Computed values

Q: What does r2SCAN+U give for PbMg30FeO32 (space group P4/mmm)?
A: The bulk modulus is 162 GPa.

Q: What does r2SCAN+rVV10 give for Cu3SiTe4 (space group I-42m)?
A: The bulk modulus is 64 GPa.